Q: What does HLE16 give for Sr<sub>2</sub>ZnO<sub>2</sub>I<sub>2</sub> (C2/m)?
A: The reciprocal of the direction-averaged inverse hole effective mass is 1.552 m_0.

Q: What does DFT-PBEsol give for BaPtInSn<sub>2</sub> (Imm2)?
A: The atomic volume is 26.4 Å³ per atom.

Q: What does hybrid DFT (HSE06) give for Ca<sub>2</sub>Rh<sub>3</sub>As (R-3m) (-0.5% (0001) biaxial strain)?
A: The density of states within about 0.2 eV of the Fermi energy is 0.368 states/eV per atom, the strain energy is 0.517 meV/atom and the ⟨σ<sub>∥</sub>⟩ (tension positive) is -1.101 GPa.

Task: estimate the hybrid DFT (HSE06) result for LuScB2O6 (R-3) (+1% uniaxial strain along [0001], other dimensions held).
Answer: calculated energy band gap 6.54 eV

Task: estimate the WC result for ScZrCu<sub>2</sub>Ga<sub>2</sub> (P-6m2).
Answer: density of states within about 0.2 eV of the Fermi energy 0.715 states/eV per atom

Task: estimate the MACE-MPA-0 (machine-learned potential) result for AgYSSe (R3m).
Answer: heat of formation -1.23 eV atom⁻¹

Q: What does DFT (LDA) give for Al<sub>4</sub>Se<sub>3</sub>O<sub>2</sub> (C2/m)?
A: The atomic volume is 15.6 Å³ per atom.

Task: estimate the r²SCAN+rVV10 result for GeSSe (Pmn21) (remark: doubtful: the gap is so narrow that the bands may be crossed or inverted).
Answer: calculated minimum vertical band gap 0.348 eV

Task: estimate the hybrid DFT (HSE06) result for YZr<sub>2</sub>N<sub>3</sub> (I4/mmm) (remark: doubtful: it includes the strain energy of another functional's geometry).
Answer: heat of formation -1.82 eV atom⁻¹

Task: estimate the DFT-PBEsol result for MgTi<sub>2</sub>Pd<sub>3</sub> (P4/mmm).
Answer: density of states within about 0.2 eV of the Fermi energy 1.009 states/eV per atom, Voigt–Reuss–Hill shear modulus 54.90 GPa, VRH Young's modulus 145.9 GPa, C11 200.4 GPa, C12 91.69 GPa and C13 122.3 GPa

Task: estimate the DFT (r2SCAN) result for Ba<sub>2</sub>As<sub>2</sub>O<sub>7</sub> (Imma).
Answer: reciprocal of the direction-averaged inverse hole effective mass 1.477 m_0

Task: estimate the DFT-PBEsol result for NiCo<sub>2</sub>GeSi<sub>2</sub> (P4mm).
Answer: net spin moment 0.02 μB per atom

Task: estimate the DFT (LDA) result for In<sub>2</sub>Al<sub>2</sub>NSb<sub>3</sub> (P3m1).
Answer: heat of formation 0.09 eV atom⁻¹

Q: What does DFT-PBEsol give for YAgSe<sub>2</sub> (P-3m1)?
A: The average electron effective mass is 0.42 m_0.

Q: What does SOGGA give for Cd<sub>2</sub>Zn<sub>3</sub> (P-3m1)?
A: The density of states within about 0.2 eV of the Fermi energy is 0.220 states/eV per atom.

Task: estimate the DFT (r2SCAN) result for SrCdC<sub>2</sub>N<sub>4</sub> (R-3m) (superlattice, 1/1 stacking).
Answer: average electron effective mass 0.67 m_0

Task: estimate the vdW-DF3-opt1 result for LaHfNbO<sub>6</sub> (P-31c).
Answer: calculated energy band gap 3.82 eV

Q: What does DFT (r2SCAN) give for wurtzite BeS (-1% (0001) biaxial strain)?
A: The strain energy is 2.299 meV/atom and the ⟨σ<sub>∥</sub>⟩ (tension positive) is -2.482 GPa.

Task: estimate the r²SCAN+D3(BJ) result for ZrSn<sub>2</sub>S<sub>3</sub>Se<sub>3</sub> (P3m1) (remark: without LO-TO splitting).
Answer: highest phonon wavenumber at q = 0 (without LO–TO splitting) 343 1/cm

Task: estimate the r²SCAN+D4 result for AgIO<sub>3</sub> (R3m) (remark: without LO-TO splitting).
Answer: highest phonon wavenumber at q = 0 (without LO–TO splitting) 743 1/cm

Task: estimate the DFT-PBEsol result for Mg<sub>2</sub>LaHgP<sub>3</sub> (P6<sub>3</sub>/mmc).
Answer: atomic volume 23.5 Å³ per atom

Task: estimate the r²SCAN+D4 result for NaCuC<sub>2</sub> (P4/mmm) (remark: without LO-TO splitting).
Answer: highest phonon wavenumber at q = 0 (without LO–TO splitting) 2004 1/cm

Q: What does DFT (LDA) give for Ta5Fe (P4/mmm) (-1.2% biaxial strain in the (100) plane)?
A: The net spin moment is 0.05 μB per atom.

Q: What does PET-MAD-S 1.6 (machine-learned potential) give for Ra2Ba3SrSe6 (Cm)?
A: The heat of formation is -2.34 eV atom⁻¹.